Calculated properties

Task: estimate the BLYP result for V2Pd3 in I4/mmm, no. 139 (ε_[110] = -1.5%, uniaxial).
Answer: electronic density of states near the Fermi level (within about 0.2 eV) 1.047 states/eV per atom

Q: What does DFT-PBEsol give for NiPdSi in P4/nmm, no. 129?
A: The electronic density of states near the Fermi level (within about 0.2 eV) is 0.135 states/eV per atom, the G_Hill is 75.27 GPa, the VRH-averaged elastic modulus E is 201.6 GPa, the elastic tensor component C11 is 259.6 GPa, the elastic tensor component C12 is 189.5 GPa and the elastic tensor component C13 is 155.4 GPa.

Task: estimate the DFT-r2SCAN result for Ni2CuSn in P4/mmm (on the lattice of Pd2CuSn).
Answer: electronic density of states near the Fermi level (within about 0.2 eV) 0.594 states/eV per atom, average Fermi velocity 4.471 10⁵ m/s, G_Hill 33.95 GPa, VRH-averaged elastic modulus E 86.21 GPa, elastic tensor component C11 101.2 GPa and elastic tensor component C12 41.69 GPa

Task: estimate the DFT-r2SCAN result for Ag2Cu3 in R-3m.
Answer: electronic density of states near the Fermi level (within about 0.2 eV) 0.278 states/eV per atom

Task: estimate the DFT-PBEsol result for BaMnNiP2 in I-4m2, no. 119.
Answer: electronic density of states near the Fermi level (within about 0.2 eV) 0.519 states/eV per atom

Q: What does DFT-PBEsol give for CaCuOTe in P4/nmm, no. 129 (remark: doubtful)?
A: The electronic density of states near the Fermi level (within about 0.2 eV) is 0.727 states/eV per atom.

Q: What does optB88-vdW give for YCu2GeP in I4mm?
A: The electronic density of states near the Fermi level (within about 0.2 eV) is 0.455 states/eV per atom.

Q: What does DFT-HSE06 give for Hf2NbMo3 in R-3m, no. 166?
A: The electronic density of states near the Fermi level (within about 0.2 eV) is 0.451 states/eV per atom.